Calculated properties

- bare Ni(111), reaction MoO2Cl2 → MoO2Cl* + Cl* (dissociative adsorption), 0.83 nm² cell: RPBE//r2SCAN+rVV10 (remark: not checked against measurements) energy of reaction, from isolated reactants to product -0.36 eV, reaction energy relative to the separated reactants, product at the best site found -0.78 eV
- the reaction NH3* → NH2* + H* on Mo(110) precovered with 1.7 (Cp) per nm², 1.75 nm² cell: optB88-vdW//rev-vdW-DF2 (remark: not checked against measurements) ΔE of reaction with adsorbates at infinite separation -0.90 eV
- methylated amorphous SiO$_{2}$ as a model for SiOCH, with 2.8 Si–CH$_{3}$ nm⁻² and 1.4 OH nm⁻², reaction iPrOH → OiPr* + H* (by O-H scission, opening one of the surface's Si-O bonds; iPrOH = isopropanol), 1.45 nm² cell: optB88-vdW//r2SCAN+rVV10 (remark: not checked against measurements; one patch of a glass that a learned potential made; the slab may have a lower form) ΔE$_{rxn}$ (separated reactants → adsorbed products) -0.27 eV
- the reaction NH2* + O* → NH* + OH* on Si-terminated IrSi(011) (axes b < a < c): RPBE//rev-vdW-DF2 (remark: not checked against measurements) ΔE of reaction with adsorbates at infinite separation 0.07 eV
- the reaction B2* → 2 B* on Si-terminated C54-TiSi2(111): RPBE//rev-vdW-DF2 (remark: not checked against measurements; the surface itself rearranges) ΔE of reaction with adsorbates at infinite separation 0.27 eV
- fluorinated alpha-Al$_{2}$O$_{3}$(0001), 15.3 F/nm², ligand transfer F* + CCl4 → Cl* + CFCl3, which hands Cl to a top Al atom (originally bonded to 3 O and 3 F), 1.37 nm² cell: r2SCAN+rVV10 (remark: not checked against measurements; a surface atom is also pulled from its site) energy of the adsorbed products relative to the separated reactants, before desorption 2.24 eV
- RuH$_{2}$(PF$_{3}$)$_{2}$* dissociation to RuH(PF$_{3}$)$_{2}$* + H* over the Ru/Si-terminated CsCl-type RuSi(110) slab: r2SCAN+rVV10//rev-vdW-DF2 (remark: this method puts whole depositions too far uphill) ΔE of reaction with adsorbates at infinite separation 0.13 eV
- reaction between surface-bound Ta(NH$_{2}$)I$_{2}$ and one hydrogen adatom to give Ta(NH$_{2}$)I and HI, both adsorbed, on the N-terminated (10$\bar{1}$1) face of epsilon-phase TaN: optB88-vdW//rev-vdW-DF2 (remark: this method puts whole depositions too far uphill) ΔE of reaction with adsorbates at infinite separation 2.07 eV
- elementary step AlBr$_{3}$* + * → AlBr$_{2}$* + Br* on W(110): optB88-vdW//rev-vdW-DF2 (remark: this method puts whole depositions too far uphill; a pose with a barely broken bond is lower; a bond is so stretched that an adsorbate may be little more than its pieces) ΔE of reaction with adsorbates at infinite separation -0.67 eV
- CHC* → C2* + H* on the Al-terminated θ-CuAl$_{2}$(001) surface: r2SCAN+rVV10//rev-vdW-DF2 (remark: not checked against measurements; the surface itself rearranges) ΔE of reaction with adsorbates at infinite separation 0.36 eV
- NH$_{2}$/NH-terminated amorphous Si$_{3}$N$_{4}$ (4.3 NH$_{2}$/nm², 4.3 NH/nm²), reaction PhSH → SPh* + H* (by S-H scission, opening one of the surface's Si-N bonds; PhSH = benzenethiol), 1.16 nm² cell: HSE06-D3(BJ)//r2SCAN+rVV10 (remark: not checked against measurements; its edge-sharing tetrahedra may be unusually reactive; one patch of a glass that a learned potential made; the slab has a lower form) reaction energy to the adsorbed products relative to the separated reactants (annealed surface) -0.85 eV
- pristine Ru(0001), reaction AlH3(NMe3) → AlH2(NMe3)* + H* (AlH3(NMe3) = trihydrido(trimethylamine)aluminium), 1.01 nm² cell: optB88-vdW//r2SCAN+rVV10 (remark: not checked against measurements) ΔE$_{rxn}$ (separated reactants → adsorbed products) -3.85 eV